With harmonic transition-state theory on rev-vdW-DF2, we obtain for the dissociation of adsorbed Ru(C$_2$H$_5$)Cl$_3$ into adsorbed Ru(C$_2$H$_4$)Cl$_3$ and H on the Al/Ru-terminated RuAl(110) surface (remark: this method missed its lab check on barriers) a log10(k$_1$/s⁻¹), forward step, T = 200 °C of 8.1, a log10(k$_1$/s⁻¹), forward step, T = 300 °C of 8.9, a log10(k$_1$/s⁻¹), forward step, T = 400 °C of 9.5 and a log10 k$_b$ (s⁻¹ per site, unit coverages) at 300 °C of 6.2.
Calculations on the reaction Ir(EtCp)(CO)2* → Ir(cyclo[C(CHCH3)CHCHCHCH])(CO)2* + H* on Ir(111) precovered with 1.9 (EtCp) per nm² (cell cross-section 1.61 nm^2) with harmonic transition-state theory on optB88-vdW//rev-vdW-DF2 (remark: the same calculation in rev-vdW-DF2 missed its lab check on clean surfaces' barriers; an adsorbate's ring lies on the surface, and has nearly left its metal; may be too fast, as any rise to the separated fragments isn't counted) yield a log10(k$_1$/s⁻¹), forward step, T = 200 °C of 9.9, a log10(k$_1$/s⁻¹), forward step, T = 300 °C of 10.5 and a log10(k$_1$/s⁻¹), forward step, T = 400 °C of 11.0.
With harmonic transition-state theory on optB88-vdW//rev-vdW-DF2, we obtain for decomposition of surface-bound Ni(cyclo-C(CHCH$_3$)CHCHCHCH) to adsorbed Ni and adsorbed cyclo-C(CHCH$_3$)CHCHCHCH on nickel (111) (remark: the same calculation in rev-vdW-DF2 missed its lab check on barriers; an adsorbate's ring lies on the surface, and has nearly left its metal) a log10(k$_1$/s⁻¹), forward step, T = 200 °C of 9.0, a log10(k$_1$/s⁻¹), forward step, T = 300 °C of 9.6 and a log10(k$_1$/s⁻¹), forward step, T = 400 °C of 10.0.
Calculations on the reaction H2O2* → 2 OH* on Pt(111) with harmonic transition-state theory on RPBE//rev-vdW-DF2 yield a log10(k$_1$/s⁻¹), forward step, T = 200 °C of 9.3, a log10(k$_1$/s⁻¹), forward step, T = 300 °C of 9.9, a log10(k$_1$/s⁻¹), forward step, T = 400 °C of 10.3, a log10 k$_b$ (s⁻¹ per site, unit coverages) at 300 °C of 0.1 and a reactive sticking coefficient at 300 °C (log10) of -6.3.
With harmonic transition-state theory on rev-vdW-DF2, we obtain for the reaction SiH3N(CH3)2* → N(CH3)2* + SiH3* on Ni/Si-terminated NiSi(111) precovered with 1.9 (EtCp) per nm² (1.54 nm² cell) (remark: this method missed its lab check on clean surfaces' barriers; may be too fast, as any rise to the separated fragments isn't counted) a log10(k$_1$/s⁻¹), forward step, T = 200 °C of 9.8, a log10(k$_1$/s⁻¹), forward step, T = 300 °C of 10.2 and a log10(k$_1$/s⁻¹), forward step, T = 400 °C of 10.6.
With harmonic transition-state theory on r2SCAN+rVV10//rev-vdW-DF2, we obtain for the dissociation of adsorbed SiCl$_2$I$_2$ into adsorbed SiCl$_2$I and I on the Co/Si-terminated CoSi$_2$(110) surface (remark: the same calculation in rev-vdW-DF2 missed its lab check on barriers) a log10(k$_1$/s⁻¹), forward step, T = 200 °C of 9.4, a log10(k$_1$/s⁻¹), forward step, T = 300 °C of 10.0, a log10(k$_1$/s⁻¹), forward step, T = 400 °C of 10.5, a log10 k$_b$ (s⁻¹ per site, unit coverages) at 300 °C of -5.4 and a reactive sticking coefficient at 300 °C (log10) of 0.0.
Calculations on RhCl₃* → RhCl₂* + Cl* on Al/Rh-terminated RhAl(110) with 7.9 preadsorbed CH₃ per nm² (1.01 nm² cell) with harmonic transition-state theory on r2SCAN+rVV10//rev-vdW-DF2 (remark: the same calculation in rev-vdW-DF2 missed its lab check on clean surfaces' barriers; an adsorbed state may be short-lived; may be too fast, as any rise to the separated fragments isn't counted) yield a log10(k$_1$/s⁻¹), forward step, T = 200 °C of 6.0, a log10(k$_1$/s⁻¹), forward step, T = 300 °C of 7.2 and a log10(k$_1$/s⁻¹), forward step, T = 400 °C of 8.0.
With harmonic transition-state theory on rev-vdW-DF2, we obtain for MoOF$_4$(ads) → MoF$_4$(ads) + O(ads) on Mo(110) at a Zn precoverage of 14.3 nm⁻² (cell cross-section 1.12 nm^2) (remark: this method missed its lab check on clean surfaces' barriers; DFT didn't follow the whole path; may be too fast, as any rise to the separated fragments isn't counted) a log10(k$_1$/s⁻¹), forward step, T = 200 °C of -5.6, a log10(k$_1$/s⁻¹), forward step, T = 300 °C of -2.5, a log10(k$_1$/s⁻¹), forward step, T = 400 °C of -0.3 and a reactive sticking coefficient at 300 °C (log10) of -8.4.